r2SCAN run on V4CrRu (Cmmm, No. 65) finished: unscreened plasma frequency = 5.36 eV, root-mean-square Fermi velocity = 5.68 ×10⁵ m/s, ρ_0 × λ = 10.2 ×10⁻¹⁶ Ω m², lowest free-carrier plasma energy = 4.84 eV, largest principal plasma frequency = 5.82 eV, best-axis ρλ = 8.86 ×10⁻¹⁶ Ω m²
r2SCAN run on LaRhZn (Pnma, No. 62) finished: unscreened plasma frequency = 2.76 eV, root-mean-square Fermi velocity = 3.52 ×10⁵ m/s, ρ_0 × λ = 24.7 ×10⁻¹⁶ Ω m², lowest free-carrier plasma energy = 2.24 eV, largest principal plasma frequency = 3.37 eV, best-axis ρλ = 16.6 ×10⁻¹⁶ Ω m²
r2SCAN+rVV10 run on Bi2AsSe (P2/c, No. 13) finished: unscreened plasma frequency = 4.97 eV, root-mean-square Fermi velocity = 7.66 ×10⁵ m/s, ρ_0 × λ = 16.6 ×10⁻¹⁶ Ω m², lowest free-carrier plasma energy = 4.42 eV, largest principal plasma frequency = 5.36 eV, best-axis ρλ = 14.7 ×10⁻¹⁶ Ω m²
r2SCAN run on Hf6RuSb2 (P-62m, No. 189) finished: unscreened plasma frequency = 3.25 eV, root-mean-square Fermi velocity = 3.66 ×10⁵ m/s, ρ_0 × λ = 18.2 ×10⁻¹⁶ Ω m², lowest free-carrier plasma energy = 1.76 eV, largest principal plasma frequency = 5.06 eV, best-axis ρλ = 7.93 ×10⁻¹⁶ Ω m²